First-principles data

When Pd$_3$YBa$_2$Sb$_4$ (C222) is calculated with DFT (r2SCAN), the a-axis length is 6.720 angstrom, the lattice constant b is 6.727 angstrom and the unit-cell edge length c is 11.80 angstrom. When a substitutional Pt impurity at the Ni site in NiYLa$_2$ (P4mm) (1-in-8 replacement) is calculated with DFT (r2SCAN), the a-axis length is 3.516 angstrom, the unit-cell edge length c is 9.314 angstrom, the ⟨d$_{NN}$⟩ (dopant site, 8-fold coordination) is 3.037 angstrom and the relative change in mean atomic volume is 0.273 %. When Ta6Ru5Rh (C2/m) is calculated with DFT (r2SCAN), the a-axis length is 14.34 angstrom, the lattice constant b is 4.313 angstrom, the unit-cell edge length c is 6.994 angstrom, the density is 14.89 g/cm^3, the average nearest-neighbour interatomic distance is 2.656 angstrom and the conventional unit-cell parameter β is 119.2 deg. When a substitutional Ga impurity at the Ge site in Mn$_2$TaGe (P4/mmm) (Ga doping level: 25%) is calculated with DFT (PBEsol), the a-axis length is 4.087 angstrom, the unit-cell edge length c is 3.079 angstrom, the ⟨d$_{NN}$⟩ (dopant site, 8-fold coordination) is 2.582 angstrom and the relative change in mean atomic volume is 0.394 %. We ran DFT (PBEsol) on ordered NaAlS$_{0.5}$Se$_{1.5}$ (C2) and found that its a-axis length is 11.18 angstrom, its lattice constant b is 6.591 angstrom and its unit-cell edge length c is 6.515 angstrom. When Sc3CoIn3Ge2 (P-62m) is calculated with DFT (r2SCAN), the a-axis length is 7.038 angstrom, the unit-cell edge length c is 4.030 angstrom, the density is 6.566 g/cm^3, the average nearest-neighbour interatomic distance is 2.712 angstrom and the separation of the closest pair of atoms is 2.649 angstrom. We ran DFT (r2SCAN) on AlCu$_4$Ca$_2$Ge$_3$ (C222) and found that its a-axis length is 5.711 angstrom, its lattice constant b is 5.714 angstrom and its unit-cell edge length c is 10.47 angstrom. When Zn$_5$HgSe$_2$Te$_4$ (P3) is calculated with DFT (r2SCAN), the a-axis length is 7.378 angstrom and the unit-cell edge length c is 7.026 angstrom. When a substitutional Pb impurity at the Ta site in TaLaBa$_2$O$_6$ (C2/m) (1-in-4 replacement) is calculated with DFT (r2SCAN), the a-axis length is 10.61 angstrom, the lattice constant b is 6.130 angstrom, the unit-cell edge length c is 6.179 angstrom, the ⟨d$_{NN}$⟩ (dopant site, 6-fold coordination) is 2.144 angstrom and the relative change in mean atomic volume is 1.458 %. We ran DFT (r2SCAN) on Ca2AuAg (Fm-3m) and found that its a-axis length is 7.279 angstrom. We ran DFT (r2SCAN) on a substitutional Hf impurity at the Nb site in IrNbSr (P4/nmm) (1-in-8 replacement) and found that its a-axis length is 4.568 angstrom, its unit-cell edge length c is 7.355 angstrom, its ⟨d$_{NN}$⟩ (dopant site, 4-fold coordination) is 2.640 angstrom and its relative change in mean atomic volume is 0.417 %. We ran hybrid DFT (HSE06) on Cu$_2$Sb$_2$O$_2$SSe (P4mm) and found that its a-axis length is 3.784 angstrom, its unit-cell edge length c is 8.762 angstrom, its density is 6.799 g/cm^3, its average nearest-neighbour interatomic distance is 2.322 angstrom and its average distance from Sb to its 4 nearest neighbors is 2.247 angstrom. We ran hybrid DFT (HSE06) on a substitutional Pd impurity at the Zr site in t-ZrO$_2$ (1-in-16 replacement) and found that its a-axis length is 3.593 angstrom, its unit-cell edge length c is 5.231 angstrom, its ⟨d$_{NN}$⟩ (dopant site, 4-fold coordination) is 1.994 angstrom and its relative change in mean atomic volume is 0.809 %. We ran DFT (r2SCAN) on a substitutional Cu impurity at the Mg site in MgSr$_2$SO$_6$ (Fm$\bar{3}$m) (1-in-4 replacement) and found that its a-axis length is 7.541 angstrom, its ⟨d$_{NN}$⟩ (dopant site, 6-fold coordination) is 2.090 angstrom and its relative change in mean atomic volume is 0.505 %. When a substitutional Ga impurity at the Ge site (site 4 of 6) in ordered GeS$_{0.125}$Se$_{0.875}$ (Pm) (Ga doping level: 6.25%) is calculated with r2SCAN+rVV10, the a-axis length is 4.591 angstrom, the lattice constant b is 7.490 angstrom, the unit-cell edge length c is 10.78 angstrom, the ⟨d$_{NN}$⟩ (dopant site, 3-fold coordination) is 2.568 angstrom and the relative change in mean atomic volume is -1.248 %. When ZnYGeN$_3$ (Cc) is calculated with DFT (r2SCAN), the a-axis length is 10.34 angstrom, the lattice constant b is 5.904 angstrom and the unit-cell edge length c is 5.199 angstrom. We ran DFT (r2SCAN) on GaHf$_2$N (P6$_3$/mmc) and found that its a-axis length is 3.205 angstrom, its unit-cell edge length c is 13.83 angstrom, its density is 11.90 g/cm^3, its average nearest-neighbour interatomic distance is 2.398 angstrom and its separation of the closest pair of atoms is 2.240 angstrom. When a sheet of Ti2CF2 is calculated with DFT (r2SCAN), the a-axis length is 3.039 angstrom and the thickness excluding van der Waals radii is 4.741 angstrom. When a substitutional Si impurity at the As site in ordered In$_{0.8}$Al$_{0.2}$P$_{0.6}$As$_{0.4}$ (Cm) (1-in-6 replacement) is calculated with DFT (r2SCAN), the a-axis length is 7.213 angstrom, the lattice constant b is 20.87 angstrom, the unit-cell edge length c is 4.148 angstrom, the ⟨d$_{NN}$⟩ (dopant site, 4-fold coordination) is 2.530 angstrom and the relative change in mean atomic volume is -0.087 %. When a substitutional Mn impurity at the Mo site in MoNbTi (P3m1) (1-in-9 replacement) is calculated with DFT (r2SCAN), the a-axis length is 4.459 angstrom, the unit-cell edge length c is 2.874 angstrom, the ⟨d$_{NN}$⟩ (dopant site, 8-fold coordination) is 2.708 angstrom and the relative change in mean atomic volume is -1.115 %. When a substitutional Ni impurity at the Ru site (site 2 of 2) in Co$_5$Rh$_3$Ru$_2$ (P3m1) (Ni doping level: 25%) is calculated with DFT (r2SCAN), the a-axis length is 2.624 angstrom, the unit-cell edge length c is 20.66 angstrom, the ⟨d$_{NN}$⟩ (dopant site, 12-fold coordination) is 2.576 angstrom and the relative change in mean atomic volume is -1.089 %. When Co$_5$WTi$_6$ (Immm) is calculated with DFT (PBEsol), the a-axis length is 4.200 angstrom, the lattice constant b is 5.966 angstrom, the unit-cell edge length c is 12.56 angstrom, the density is 8.079 g/cm^3, the average nearest-neighbour interatomic distance is 2.537 angstrom and the average distance from Ti to its 14 nearest neighbors is 2.744 angstrom. When Pb7S3Se4 (Cm) is calculated with DFT (r2SCAN), the a-axis length is 7.458 angstrom, the lattice constant b is 4.306 angstrom and the unit-cell edge length c is 24.73 angstrom. When a substitutional Cu impurity at the Ir site (site 2 of 3) in Ir$_4$MnCa$_2$P$_3$ (P$\bar{4}$m2) (Cu doping level: 12.5%) is calculated with DFT (r2SCAN) (remark: not the ground state), the a-axis length is 4.033 angstrom, the unit-cell edge length c is 10.03 angstrom, the ⟨d$_{NN}$⟩ (dopant site, 4-fold coordination) is 2.436 angstrom and the relative change in mean atomic volume is -0.018 %. When As substituting for Se (next to 1 In and 3 Zn) in Zn3InAlSe6 (R3) (1 in 18) is calculated with DFT (r2SCAN), the a-axis length is 6.927 angstrom, the unit-cell edge length c is 19.69 angstrom, the ⟨d$_{NN}$⟩ (dopant site, 4-fold coordination) is 2.475 angstrom and the relative change in mean atomic volume is -0.064 %. We ran DFT (r2SCAN) on Fe substituting for Sn in SrSnO3 (Imma) (1 in 6) and found that its a-axis length is 5.661 angstrom, its lattice constant b is 8.036 angstrom, its unit-cell edge length c is 5.708 angstrom, its ⟨d$_{NN}$⟩ (dopant site, 6-fold coordination) is 1.965 angstrom and its relative change in mean atomic volume is -2.106 %. We ran DFT (r2SCAN) on Ga substituting for Ru in Ba2LaRuO6 (R-3) (1 in 4) (remark: not the ground state) and found that its a-axis length is 6.075 angstrom, its unit-cell edge length c is 14.69 angstrom, its ⟨d$_{NN}$⟩ (dopant site, 6-fold coordination) is 2.004 angstrom and its relative change in mean atomic volume is -0.264 %. When ZnAg$_2$SiTe$_4$ (I$\bar{4}$) is calculated with DFT (r2SCAN), the a-axis length is 6.334 angstrom and the unit-cell edge length c is 11.92 angstrom. When a substitutional Li impurity at the Sn site in chalcopyrite SnCdAs$_2$ (I$\bar{4}$2d) (1-in-8 replacement) is calculated with DFT (r2SCAN), the a-axis length is 6.102 angstrom, the unit-cell edge length c is 12.02 angstrom, the ⟨d$_{NN}$⟩ (dopant site, 4-fold coordination) is 2.515 angstrom and the relative change in mean atomic volume is -1.483 %. When Mo$_2$S$_3$ (P2$_1$/m) is calculated with DFT (r2SCAN), the a-axis length is 6.139 angstrom, the lattice constant b is 3.212 angstrom, the unit-cell edge length c is 8.676 angstrom, the density is 5.731 g/cm^3, the average nearest-neighbour interatomic distance is 2.384 angstrom and the conventional unit-cell parameter β is 102.6 deg. In experiments on it, the density is 5.91 g/cm³ (288 K). We ran DFT (r2SCAN) on La$_2$SbTe$_3$ (P4/nmm) and found that its a-axis length is 4.489 angstrom and its unit-cell edge length c is 19.04 angstrom. We ran DFT (PBEsol) on a substitutional Pb impurity at the In site in In$_2$Pd$_7$Ba$_3$ (C2/m) (1-in-6 replacement) and found that its a-axis length is 10.04 angstrom, its lattice constant b is 5.786 angstrom, its unit-cell edge length c is 9.379 angstrom, its ⟨d$_{NN}$⟩ (dopant site, 6-fold coordination) is 2.757 angstrom and its relative change in mean atomic volume is 0.554 %.